Simulation summary

Co3PdAg5Sn3 [P3m1] | PBEsol (remark: doubtful: the cell and its end members may not have kept one structure) | energy of mixing from Co4Ag5Sn3 and Pd4Ag5Sn3 in the P3m1 structure: 20.44 meV/atom